Computed values

[GGA-PBE] Fe4CoPt3 intermetallic (I4/mmm): DOS within ~0.2 eV of E_F = 0.832 states/eV per atom, spin polarisation near the Fermi level = -60.62 %, largest on-site spin moment = 2.834 μB
[revPBE] B2 CuPd (remark: doubtful): DOS within ~0.2 eV of E_F = 0.681 states/eV per atom
[r²SCAN] LiPdGa2 (Fm-3m): DOS within ~0.2 eV of E_F = 0.213 states/eV per atom, avg. Fermi velocity v_F = 11.22 10⁵ m/s
[r²SCAN] lithium thallium telluride (Li3TlTe3) (Pm-3m), +1% equibiaxial strain in (111): DOS within ~0.2 eV of E_F = 0.408 states/eV per atom
[GGA-PBEsol] ZrMoN2 (R-3m): DOS within ~0.2 eV of E_F = 0.529 states/eV per atom, avg. Fermi velocity v_F = 4.955 10⁵ m/s
[GGA-PBE] CoNi3Si4 (R3), +4.5% shear strain between [0001] and [11-20]: DOS within ~0.2 eV of E_F = 0.315 states/eV per atom, ΔE vs. the undeformed cell = 5.433 meV per atom, τ_shear = 3.268 GPa
[r²SCAN] strontium hafnium niobium oxide (Sr2HfNbO6) (P4/mmm): DOS within ~0.2 eV of E_F = 0.283 states/eV per atom
[GGA-PBE] Ag5CuIn2 intermetallic (Pmm2), strained +1.8% in shear between [100] and [001]: DOS within ~0.2 eV of E_F = 0.335 states/eV per atom, ΔE vs. the undeformed cell = 0.517 meV per atom, τ_shear = 0.474 GPa
[GGA-PBEsol] Nb3Ta3PtAl (R3), +1.5% biaxial strain in the (0001) plane: DOS within ~0.2 eV of E_F = 1.325 states/eV per atom, ΔE vs. the undeformed cell = 6.471 meV per atom, average of the two in-plane principal stresses (tension taken as positive) = 4.232 GPa
[GGA-PBE] HfZrAs3Se (P4mm), +1% equibiaxial strain in (110): DOS within ~0.2 eV of E_F = 0.194 states/eV per atom, ΔE vs. the undeformed cell = 3.070 meV per atom, average of the two in-plane principal stresses (tension taken as positive) = 2.351 GPa
[GGA-PBE] SrFe2Bi2 intermetallic (I4/mmm): DOS within ~0.2 eV of E_F = 0.502 states/eV per atom, spin polarisation near the Fermi level = 5.19 %, largest on-site spin moment = 2.471 μB
[SCAN] TiCoCuAl intermetallic (Pmm2): DOS within ~0.2 eV of E_F = 0.703 states/eV per atom, avg. Fermi velocity v_F = 3.351 10⁵ m/s
[rev-vdW-DF2] PbSiGe2 (P3m1): DOS within ~0.2 eV of E_F = 0.140 states/eV per atom
[LDA] fluorite-type CoSi2 (Fm-3m): DOS within ~0.2 eV of E_F = 0.332 states/eV per atom, avg. Fermi velocity v_F = 7.654 10⁵ m/s
[GGA-PBE] ordered Ta0.5Nb0.5Al3 (P4/mmm): DOS within ~0.2 eV of E_F = 0.130 states/eV per atom
[GGA-PBE] Bi3Pb intermetallic (Cm): DOS within ~0.2 eV of E_F = 0.656 states/eV per atom